Benchmark for RhSbSe (P213)

Lattice constant a
- calculated, r2SCAN meta-GGA: 6.224 Å
- calculated, HSE06 hybrid DFT: 6.18 Å
- measured: 6.176 Å (pyrite type, 298 K, ordered)

Density
- calculated, DFT (PBE): 8.24 g/cm³
- calculated, r2SCAN meta-GGA: 8.36 g/cm³
- calculated, r2SCAN+D4: 8.46 g/cm³
- calculated, r2SCAN+rVV10: 8.46 g/cm³
- calculated, HSE06 hybrid DFT: 8.54 g/cm³
- calculated, HSEsol: 8.76 g/cm³
- measured: 8.56 g/cm³ (pyrite type, 298 K, ordered, X-ray density)